DFT results

the reaction Ir(C2H4)2(acac)* → Ir(C2H4)(acac)* + C2H4* on Ir(211) precovered with 7.7 O per nm² (1.82 nm² cell, acac: acetylacetonate) was studied in rev-vdW-DF2 (remark: DFT didn't follow the whole path), where its d<sub>TS</sub>(Ir-C), breaking bond equals 2.12 Å, its imaginary frequency of the transition state (magnitude, rigid slab) equals 131 cm⁻¹, its net atomic Bader charges summed over the adsorbate in the transition state equals 0.70 e and its ΔE<sub>ZPE</sub>‡ for the forward reaction equals -0.05 eV.